Calculated properties

Task: estimate the r2SCAN+D4 result for the (150) surface of SbTe3 (Cmcm) (remark: perhaps lowered by a distortion).
Answer: surface energy 0.10 J m⁻²

Q: What does r2SCAN give for a RbPb₂₆Se₂₆F(310) slab (#107)?
A: The surface energy is 0.27 J m⁻².

Q: What does r2SCAN give for a layered LiCrO₂(101̄7) slab (#166)?
A: The surface energy is 1.31 J m⁻².

Task: estimate the r2SCAN result for a KSrSiTe₃(111̄) slab (#12).
Answer: surface energy 0.34 J m⁻²

Q: What does r2SCAN give for a TaVO₄(213) slab (#119)?
A: The surface energy is 1.20 J m⁻².

Task: estimate the r2SCAN result for a Li₄Sc₃Zr₇Ir₈Cu₃Sn₆Sb₄(001) slab (#8) (remark: may be polar).
Answer: surface energy 1.65 J m⁻²

Q: What does r2SCAN give for a PdAu₂(011̄1) slab (#164)?
A: The surface energy is 1.08 J m⁻².

Q: What does r2SCAN+rVV10 give for the (100) surface of PtRhSbTe3 (P21)?
A: The surface energy is 0.70 J m⁻².

Task: estimate the r2SCAN result for a CaCdO₂(015) slab (#62) (remark: perhaps lowered by a distortion).
Answer: surface energy 1.09 J m⁻²

Task: estimate the r2SCAN+rVV10 result for the (100) surface of CdAl2SiP4 (I-4).
Answer: surface energy 1.18 J m⁻²

Q: What does r2SCAN+rVV10 give for the (11-20) surface of pure-silica chabazite (SiO2) (R-3m)?
A: The surface energy is 0.97 J m⁻².
Experiment gives SiO2 (quartz, P3121) a surface energy of 0.76 J/m² (single crystal, (11-20) face, 298 K, double cantilever cleavage).

Task: estimate the r2SCAN result for a Ta₂MnAl₃(112̄0) slab (#194).
Answer: surface energy 2.15 J m⁻²

Q: What does r2SCAN give for a KTaP₂(112) slab (#122) (remark: may be polar)?
A: The surface energy is 0.67 J m⁻².

Q: What does r2SCAN give for an Y₃SiN₄F(111) slab (#140)?
A: The surface energy is 1.52 J m⁻².

Task: estimate the r2SCAN result for a Be₂Sn₃Se₃S₃Cl₄(100) slab (#2).
Answer: surface energy 0.17 J m⁻²

Task: estimate the r2SCAN result for the (10-11) surface of MgTa5N6 (P63/mmc).
Answer: surface energy 2.71 J m⁻²

Q: What does r2SCAN+rVV10 give for a KSr₄GaAs₂Te₃(100) slab (#84)?
A: The surface energy is 0.51 J m⁻².

Q: What does r2SCAN+rVV10 give for an ordered Sn₀.₅Ge₀.₅Se(101̄4) slab (#160)?
A: The surface energy is 0.32 J m⁻².

Task: estimate the r2SCAN+rVV10 result for the (11-20) surface of Sr3Pt2 (R-3).
Answer: surface energy 0.75 J m⁻²

Task: estimate the r2SCAN result for a La₃Lu₃MoSn₂(213̄0) slab (#189).
Answer: surface energy 1.07 J m⁻²

Q: What does r2SCAN give for the (11-21) surface of Hf2Ru5Ga2 (P-3m1)?
A: The surface energy is 2.29 J m⁻².

Task: estimate the r2SCAN+rVV10 result for a LiScNiGe(100) slab (#216) (nonmagnetic calculation) (remark: may be polar).
Answer: surface energy 1.75 J m⁻²

Q: What does r2SCAN give for a Na₄TeO₅(111̄) slab (#2)?
A: The surface energy is 0.63 J m⁻².

Task: estimate the r2SCAN result for a Pt₃CuAl(131) slab (#63).
Answer: surface energy 1.85 J m⁻²